First-principles data

With rev-vdW-DF2, we obtain for H2O adsorbed on Mo(321) precovered with 3.0 (CH3)3CN per nm² (1.67 nm² cell) (remark: the layer rearranges into a lower form than its reference; the search may have missed a lower arrangement of the layer) a minimum adsorbate–surface O–Mo distance of 2.35 Å and a largest O-H bond length inside the adsorbate of 1.00 Å.